Calculated properties

When an O atom (bonded to 2 In and 1 Ga; 3.67 Å from the defect) at an O vacancy (charge 0; the missing O was bonded to 2 In and 1 Zn; nearest metals In at 1.8 Å, Zn at 2.2 Å, In at 2.5 Å, Ga at 3.3 Å and In at 3.6 Å) in amorphous InGaZnO4 of low density (4.75 g/cm³) is calculated with DFT-r2SCAN (remark: not checked against measurements; a learned potential made the glass; includes a lasting rearrangement of the glass; with the core hole its sign may differ), the initial-state ΔBE(O 1s) vs. the O mean in the defect-free film is 0.11 eV and the initial-state contribution to the O 1s binding energy shift, referenced to the same atom with no defect present is 0.12 eV.
When an O atom (bonded to 1 In, 1 Ga and 1 Zn; 2.47 Å from the defect) at an O vacancy (charge 0; the missing O was bonded to 2 In and 2 Zn; nearest metals Zn at 1.8 Å, In at 1.9 Å, Zn at 2.2 Å, In at 2.5 Å and In at 2.9 Å) in amorphous oxide with a metal composition of In:Ga:Zn = 2:1:2 is calculated with DFT-r2SCAN (remark: not checked against measurements; a learned potential made the glass; it may ionize in a larger cell; with the core hole its sign may differ), the initial-state ΔBE(O 1s) vs. the O mean in the defect-free film is -0.13 eV and the initial-state contribution to the O 1s binding energy shift, referenced to the same atom with no defect present is 0.18 eV.
When an O atom (neighbours Ga at 2.00 Å (which has 5 O), In at 2.06 Å (6 O), In at 2.11 Å (6 O), In at 2.20 Å (6 O)) in amorphous In-Ga-Zn oxide (In:Ga:Zn = 3:2:1) (defect-free, quenched sample 2) is calculated with DFT-r2SCAN (remark: not checked against measurements; a learned potential made the glass), the initial-state ΔBE(O 1s) vs. the O mean in the defect-free film is 0.07 eV.
We ran DFT-r2SCAN on an O atom (bonded to 3 In and 1 Zn; 2.97 Å from the defect) at an O vacancy (charge +2; the missing O was bonded to 2 In and 1 Ga; nearest metals Ga at 2.4 Å, In at 2.6 Å, Ga at 3.2 Å, In at 3.3 Å and Zn at 3.4 Å) in amorphous oxide with a metal composition of In:Ga:Zn = 3:1:2 (remark: not checked against measurements; a learned potential made the glass; without the cell's charged background, about 0.2 eV higher per unit of positive charge; with the core hole its sign may differ) and found that its initial-state ΔBE(O 1s) vs. the O mean in the defect-free film is 0.63 eV and its initial-state contribution to the O 1s binding energy shift, referenced to the same atom with no defect present is 0.34 eV.
When an O atom (bonded to 3 In and 1 Ga; 3.89 Å from the defect) at interstitial H (charge +1; as a hydroxyl; nearest metals In at 2.6 Å, Ga at 2.6 Å, In at 2.6 Å, Ga at 2.6 Å and In at 2.9 Å) in amorphous oxide with a metal composition of In:Ga:Zn = 2:1:1 is calculated with DFT-r2SCAN (remark: not checked against measurements; a learned potential made the glass; includes a lasting rearrangement of the glass; without the cell's charged background, about 0.2 eV higher per unit of positive charge; with the core hole its sign may differ), the initial-state ΔBE(O 1s) vs. the O mean in the defect-free film is -0.23 eV and the initial-state contribution to the O 1s binding energy shift, referenced to the same atom with no defect present is -0.02 eV.
When an O atom (bonded to 2 In, 1 Ga and 1 Zn; 3.92 Å from the defect) at interstitial H (charge +1; as a hydroxyl; nearest metals Ga at 2.5 Å, Ga at 2.5 Å, In at 2.6 Å, Ga at 2.9 Å and Ga at 3.3 Å) in amorphous In-Ga-Zn oxide (In:Ga:Zn = 1:2:1) is calculated with DFT-r2SCAN (remark: not checked against measurements; a learned potential made the glass; without the cell's charged background, about 0.2 eV higher per unit of positive charge; with the core hole its sign may differ), the initial-state ΔBE(O 1s) vs. the O mean in the defect-free film is 0.15 eV and the initial-state contribution to the O 1s binding energy shift, referenced to the same atom with no defect present is 0.20 eV.
We ran DFT-r2SCAN on an O atom (bonded to 1 In and 2 Ga; 3.20 Å from the defect) at an O vacancy (charge 0; the missing O was bonded to 2 In and 1 Ga; nearest metals Ga at 1.6 Å, In at 2.0 Å, In at 2.6 Å, In at 2.9 Å and In at 3.7 Å) in amorphous indium-gallium oxide (3:1 In:Ga) (remark: not checked against measurements; a learned potential made the glass; with the core hole its sign may differ) and found that its initial-state ΔBE(O 1s) vs. the O mean in the defect-free film is -0.33 eV and its initial-state contribution to the O 1s binding energy shift, referenced to the same atom with no defect present is -0.13 eV.
We ran DFT-r2SCAN on an O atom (bonded to 3 Ga; to 2 Ga without the defect; 3.97 Å from the defect) at interstitial H (charge +1; as a hydroxyl; nearest metals Ga at 2.4 Å, Ga at 2.6 Å, Ga at 2.6 Å, Ga at 2.8 Å and Ga at 3.4 Å) in amorphous gallium-zinc oxide (5:1 Ga:Zn) (remark: not checked against measurements; a learned potential made the glass; includes a lasting rearrangement of the glass; without the cell's charged background, about 0.2 eV higher per unit of positive charge; with the core hole its sign may differ) and found that its initial-state ΔBE(O 1s) vs. the O mean in the defect-free film is 0.56 eV and its initial-state contribution to the O 1s binding energy shift, referenced to the same atom with no defect present is 1.63 eV.
We ran DFT-r2SCAN on an O atom (bonded to 2 Ga and 1 Zn; 3.99 Å from the defect) at interstitial H (charge -1; as a hydroxyl; nearest metals Ga at 2.4 Å, Ga at 2.4 Å, Ga at 2.5 Å, Ga at 2.5 Å and Ga at 2.6 Å) in amorphous gallium-zinc oxide (2:1 Ga:Zn) (remark: not checked against measurements; a learned potential made the glass; metals trap two of the electrons, and in HSE06 such forms are almost never as stable as charge +1; without the cell's charged background, about 0.2 eV higher per unit of positive charge; with the core hole its sign may differ) and found that its initial-state ΔBE(O 1s) vs. the O mean in the defect-free film is 0.14 eV and its initial-state contribution to the O 1s binding energy shift, referenced to the same atom with no defect present is 0.06 eV.
We ran DFT-r2SCAN on an O atom (bonded to 2 In and 2 Ga; 2.73 Å from the defect) at an O vacancy holding two H (charge 0; as two H on metals; the missing O was bonded to 1 In and 2 Ga; nearest metals Ga at 1.8 Å, In at 2.1 Å, Ga at 2.9 Å, Ga at 3.0 Å and Ga at 3.3 Å) in amorphous indium-gallium oxide (1:1 In:Ga) (remark: not checked against measurements; a learned potential made the glass; includes a lasting rearrangement of the glass; with the core hole its sign may differ) and found that its initial-state ΔBE(O 1s) vs. the O mean in the defect-free film is -0.08 eV and its initial-state contribution to the O 1s binding energy shift, referenced to the same atom with no defect present is 0.09 eV.
We ran DFT-r2SCAN on an O atom (bonded to 3 In and 1 Zn; 3.36 Å from the defect) at interstitial H (charge -1; as H on metal; nearest metals In at 1.8 Å, In at 2.0 Å, Ga at 3.2 Å, In at 3.3 Å and Zn at 3.5 Å) in amorphous oxide with a metal composition of In:Ga:Zn = 10:1:1 (remark: not checked against measurements; a learned potential made the glass; usually not the lowest form at this charge; without the cell's charged background, about 0.2 eV higher per unit of positive charge; with the core hole its sign may differ) and found that its initial-state ΔBE(O 1s) vs. the O mean in the defect-free film is -0.37 eV and its initial-state contribution to the O 1s binding energy shift, referenced to the same atom with no defect present is -0.06 eV.
When an O atom (bonded to 1 In, 1 Ga and 2 Zn; 3.50 Å from the defect) at an O vacancy (charge +2; the missing O was bonded to 1 In and 3 Zn; nearest metals Zn at 2.0 Å, In at 2.3 Å, Zn at 2.4 Å, Zn at 2.5 Å and In at 3.6 Å) in amorphous oxide with a metal composition of In:Ga:Zn = 5:1:6 is calculated with DFT-r2SCAN (remark: not checked against measurements; a learned potential made the glass; without the cell's charged background, about 0.2 eV higher per unit of positive charge; with the core hole its sign may differ), the initial-state ΔBE(O 1s) vs. the O mean in the defect-free film is 0.36 eV and the initial-state contribution to the O 1s binding energy shift, referenced to the same atom with no defect present is 0.17 eV.